Calculated properties

* RbMoSeO6 [P312], +1% uniaxial strain along [11-20]: DFT-r2SCAN cell volume per atom 15.9 Å3/atom
* Al$_2$Te$_2$ClBr [Cm]: BLYP+D3 (remark: without LO-TO splitting) highest-frequency Γ mode without LO–TO splitting 497 cm^-1
* Nb2C [P-3m1]: BLYP cell volume per atom 14.8 Å3/atom
* AcZn$_2$VN$_4$ [I$\bar{4}$2m], [001] axis strained uniaxially by +1%: DFT-r2SCAN (remark: without LO-TO splitting) highest-frequency Γ mode without LO–TO splitting 791 cm^-1